Calculated properties

r2SCAN+D3(BJ) run on Zr2S3Te in #6 finished: Zr-site bond distance averaged over the first neighbor shell = 2.597 Å